[HSE06 hybrid DFT] Ag3CsTe2 (C2/m): theoretical band gap = 2.85 eV